Computed values

Compound & Symmetry & System & Theory & Result \\
\hline
MgMnTi₂O₆ & R3 & (0001) face & r2SCAN meta-GGA & surface energy 1.05 J/m2 \\
RhGaGe & P2₁/m & (001) face & r2SCAN meta-GGA & work function 4.12 eV \\
NiV₂O₆ & P1̄ & - & r2SCAN+U+rVV10 & bulk modulus 114 GPa \\
B2 ScRh & Pm-3m & (221) surface & r2SCAN+rVV10 & work function 3.50 eV \\
Zr₃BeP₂ & Pnma & - & r2SCAN meta-GGA & bulk modulus 154 GPa \\
SrFeSbO5 & Pbam & - & r2SCAN meta-GGA & bulk modulus 121 GPa \\
ScNbTe₅ & P2₁/m & - & r2SCAN+rVV10 & formation energy -0.74 eV/atom \\
Co3Ir5 & C2/c & dilute Na solute & r2SCAN meta-GGA & heat of solution of Na 1.86 eV; heat of solution of Na at saturation 1.86 eV; change of volume by one atom of Na 1.4 Å³ \\
K₂AuBi & Cmcm & - & r2SCAN+rVV10 & electrons' distance to the next band at their edge 0.21 eV; holes' least distance to the next band, among the states near their edge 0.47 eV; hole mass in the lightest direction 1.09 mₑ; hole mass in the heaviest direction 2.04 mₑ; distance from the holes' edge to the other spin's 0.00 eV; holes' distance to the next band at their edge 0.70 eV \\
GaVO4 & P2/c & - & HSE06 hybrid DFT & volume 9.6 Å³/atom \\
Cu2B2Se3S & C2 & (11-1) surface & r2SCAN meta-GGA & surface energy 0.28 J/m2 \\
SrPdSn3 & I4mm & - & r2SCAN meta-GGA & shear modulus 20 GPa; Young's modulus 54 GPa \\